Computed values

ruthenium monosilicide (Pnma, orthorhombic); PBEsol; atomic volume 13.3 Å³/atom
LaPPt (P-6m2, hexagonal); mBEEF; atomic volume 20.8 Å³/atom
Al₂GaP₃ (I-4m2, tetragonal); PBEsol; atomic volume 20.3 Å³/atom
BeSSe₂TeZn₃ (Cm, monoclinic); HSE06; atomic volume 22.1 Å³/atom
Sc2InAlN4 (P2/m), +1.2% uniaxial strain along [100]; r²SCAN; atomic volume 11.1 Å³/atom
As₂In₆N₃P (P31m, trigonal); HSE06; atomic volume 21.0 Å³/atom
Cs4Ca2TeS3 (Cm); r²SCAN; atomic volume 41.2 Å³/atom
ordered Hf₀.₂₅Zr₀.₇₅TaN (I4mm, tetragonal); OFR2; atomic volume 14.2 Å³/atom
ordered BeSe₀.₄Te₀.₆ (I-4m2, tetragonal), 3 GPa; PET-OMat-S (machine-learned potential); atomic volume 19.6 Å³/atom
Na2MnSnSTe3 (Cm); PBEsol; atomic volume 29.8 Å³/atom
Al₄InN₂Sb₃ (R3m, rhombohedral); r²SCAN; atomic volume 22.1 Å³/atom
Ca₂O₆SnTi (Fm-3m, cubic); rigid-ion Morse (force field); atomic volume 12.1 Å³/atom